DFT results

PtCu12Au3 in P4/mmm by DFT-r2SCAN -> shear modulus of elasticity 59.5 GPa, Young modulus 160 GPa, lateral contraction ratio ν 0.34, density ρ 12.5 g/cc, modulus of hydrostatic compression 169 GPa, elastic anisotropy (universal index) 1.0
orthorhombic B$_4$HfTa$_2$Ti in Pmm2 by DFT-r2SCAN -> shear modulus of elasticity 197 GPa, Young modulus 467 GPa, lateral contraction ratio ν 0.19, density ρ 11.4 g/cc, modulus of hydrostatic compression 248 GPa, elastic anisotropy (universal index) 0.14
tetragonal Ga$_2$ScZr$_2$ in P4/mbm by DFT-r2SCAN -> shear modulus of elasticity 67.7 GPa, Young modulus 168 GPa, lateral contraction ratio ν 0.24, density ρ 6.08 g/cc, modulus of hydrostatic compression 106 GPa, elastic anisotropy (universal index) 0.67
monoclinic Mg$_3$Ru$_2$Y$_4$ in P2/m by DFT-r2SCAN -> shear modulus of elasticity 24.9 GPa, Young modulus 64.2 GPa, lateral contraction ratio ν 0.29, density ρ 4.64 g/cc, modulus of hydrostatic compression 50.0 GPa, elastic anisotropy (universal index) 0.48
rhombohedral AgSe$_8$Sn$_4$ in R$\bar{3}$m by r²SCAN+rVV10 -> shear modulus of elasticity 24.1 GPa, Young modulus 60.2 GPa, lateral contraction ratio ν 0.25, density ρ 5.98 g/cc, modulus of hydrostatic compression 36.8 GPa, elastic anisotropy (universal index) 0.70
C10H7BrClNO in P-1 by r²SCAN+rVV10 -> shear modulus of elasticity 6.1 GPa, Young modulus 15.5 GPa, lateral contraction ratio ν 0.28, density ρ 1.91 g/cc, modulus of hydrostatic compression 11.4 GPa, elastic anisotropy (universal index) 4.3
monoclinic ordered In$_2$Se$_{2.5}$S$_{0.5}$ in C2/m by r²SCAN+rVV10 -> shear modulus of elasticity 25.6 GPa, Young modulus 65.5 GPa, lateral contraction ratio ν 0.28, density ρ 5.86 g/cc, modulus of hydrostatic compression 46.9 GPa, elastic anisotropy (universal index) 0.42
orthorhombic Al$_3$Ba$_3$Si$_2$ in Cmcm by DFT-r2SCAN -> shear modulus of elasticity 30.2 GPa, Young modulus 72.3 GPa, lateral contraction ratio ν 0.20, density ρ 3.81 g/cc, modulus of hydrostatic compression 39.6 GPa, elastic anisotropy (universal index) 0.15